Simulation summary

Crystal & Space group & Functional & Mixing enthalpy with respect to R3m SnSi$_3$ and R3m SnGe$_3$ [meV/atom] \\
\hline
ordered Sn$_{0.25}$Si$_{0.25}$Ge$_{0.5}$ & Cm, monoclinic & GFN1-xTB (tight binding) & -76.88 \\